Simulation summary

crystal & space group & system & functional & remark & result \\
\hline
BaZr(BO$_{3}$)$_{2}$ (barium zirconium borate) & R$\bar{3}$c & - & DFT-r2SCAN & - & ion-clamped dielectric constant (r²SCAN) 3.30 \\
TiCu$_{3}$S$_{4}$ & P$\bar{4}$3m & - & DFT-r2SCAN & - & largest local moment 0.14 Bohr magnetons; saturation magnetic polarisation J$_{s}$ 0.06 T; magnitude of the spin polarisation of the Fermi-level density of states 60 %; lowest energy among non-FM spin configurations, referenced to FM 4 meV per magnetic atom \\
La3In2Ga3O12 & Ia-3d & - & an independent-particle absorption spectrum (r2SCAN, shifted to HSE06's gap) & - & optical absorption edge taken at α = 1 μm⁻¹ 4.68 eV; Δn(ω→0) in the IPA 0.000; spread of the absorption onset energy E$_{onset}$ between polarisations 0.00 eV; zero-frequency IPA refractive index n(0) 1.92; independent-particle electronic dielectric constant 3.70; abs. coeff. (589 nm) 0.00 per μm \\
BaAs$_{8}$ & P$\bar{1}$ & - & DFT-HSE06 & - & calculated minimum direct band gap 1.35 eV \\
hexagonal FeInO3 & P63/mmc & - & r2SCAN, quasi-harmonic to first order & - & average linear CTE at 300 K (r2SCAN) 5.9 ppm/K; average linear thermal expansion coefficient from 300 to 1000 K calculated with r2SCAN 7.3 ppm/K; r2SCAN-calculated mean Grüneisen constant at 300 K 1.16; r2SCAN thermal pressure coefficient at 300 K 3.22 MPa/K \\
MoTmO$_{4}$F(10$\bar{2}$) surface & P2$_{1}$/c & - & r2SCAN+rVV10 & - & specific surface energy 0.65 J m⁻² \\
La4Mg & I4/m & spin-orbit: if heavy & r2SCAN with the coupling to phonons & - & r2SCAN electronic specific heat coefficient γ, including any spin-orbit correction 40.63 mJ/(mol K²) \\
PtSrSi(520) surface & P2$_{1}$3 & - & DFT-r2SCAN & - & specific surface energy 1.20 J m⁻² \\
YCu2ScTe4 & P3m1 & - & r2SCAN+rVV10 & - & magnetic moment 0.00 μB per atom \\
ordered Mg$_{0.5}$Cd$_{0.5}$Se & Pna2$_{1}$ & temperature: 300 & r2SCAN+rVV10 & - & c-axis lattice thermal conductivity at 300 K from the Boltzmann transport equation with r2SCAN 4.79 W/(m K) \\
Ru4Rh5 & R-3m & - & DFT-r2SCAN & - & magnetic moment 0.00 μB per atom \\
InTl$_{2}$La & P4/mmm & - & DFT-r2SCAN & - & magnetic moment 0.00 μB per atom \\
SnLa$_{2}$O$_{5}$ & P2$_{1}$/c & - & DFT-r2SCAN & - & formation energy -2.98 eV per atom \\
WTaB(010) surface & Cmcm & - & DFT-r2SCAN & - & electron work function 5.08 eV \\
Ho3Ni6Ga2 & Im-3m & - & DFT-r2SCAN & - & density ρ 9.64 g/cc; formation energy with respect to competing phases -19 meV atom⁻¹; N(E$_{F}$) 0.61 per eV per atom \\
SnCaF$_{4}$ & P4/mmm & - & strained cells' stresses (r2SCAN+rVV10) & - & longitudinal elastic constant c$_{l}$ (input to AMSET) 128 GPa \\
SnZrO$_{4}$ & Cmmm & - & strained cells' levels (r2SCAN, without spin-orbit coupling) & - & electron deformation potential 4.9 eV \\
SnBa$_{2}$Te$_{3}$ & C2/m & temperature: 300 & Boltzmann equation in r2SCAN+rVV10 & - & average frequency-normalised phonon linewidth at 300 K (Boltzmann transport, r2SCAN) 21.78 % \\
Y6OsO12 & R-3 & - & DFT-r2SCAN & - & V/N 13.5 Å3/atom \\
PrZn2Ge2 & I4/mmm & - & Meep, on r2SCAN & - & 193 nm extinction ratio as a wire-grid polarizer 12.2 dB; wire-grid polarizer transmittance at 193 nm 30 % \\
RhPtZn3Sn2 & P63/mmc & - & r2SCAN, from the optical spectrum & - & conduction-electron plasma energy 5.51 eV \\
Ag$_{5}$Ba$_{12}$K & Immm & - & DFT-r2SCAN & the magnetic order is undecided & largest local moment 0.03 Bohr magnetons; saturation magnetic polarisation J$_{s}$ 0.02 T; magnitude of the spin polarisation of the Fermi-level density of states 3 % \\
2H-silver ferrite & - & - & PBEsol+DMFT at 600 K with no U on the anions, paramagnetic, at long wavelengths & - & long-wavelength refractive index from DMFT 2.598 \\
BiMgCa & I4/mmm & - & r2SCAN+rVV10 & - & density ρ 5.43 g/cc; formation energy with respect to competing phases 22 meV atom⁻¹; atomisation energy per atom 2.92 eV per atom; N(E$_{F}$) 0.19 per eV per atom \\